formula & space group & system & functional & remark & surface energy σ [J/m²] \\
\hline
rhombohedral Mg$_5$SSe$_4$ (10$\bar{1}$7) & R$\bar{3}$m & - & r2SCAN+rVV10 & - & 0.65 \\
tetragonal Al$_3$BaSi (112) & I4mm & - & r2SCAN & - & 0.66 \\
cubic SbTa$_3$ (100) & Pm$\bar{3}$n & - & r2SCAN & - & 2.36 \\
Cr3Si-type AsV$_3$ (321) & - & - & PBEsol & - & 2.60 \\
tetragonal GeHgK$_2$Te$_4$ (100) & I$\bar{4}$2m & - & r2SCAN & - & 0.21 \\
YZrRu2 & P4/mmm & (112) surface & r2SCAN+rVV10 & - & 2.34 \\
tetragonal AsLaPt$_3$ (201) & P4/nmm & - & r2SCAN+rVV10 & - & 1.20 \\
NaCl-type AsSc (100) & - & - & r2SCAN+rVV10 & - & 0.92 \\
tetragonal B$_2$C$_2$Ca (103) & I4/mcm & - & r2SCAN+rVV10 & - & 1.69 \\
orthorhombic MnMoO$_6$Se (001) & P2$_1$2$_1$2 & - & r2SCAN+U+rVV10 & - & 0.26 \\
Cu2BeSnTe4 & I-4 & (123) surface & r2SCAN+rVV10 & may be polar & 0.56 \\
ScSbO4 & Pbcn & (101) surface & r2SCAN+rVV10 & - & 1.32 \\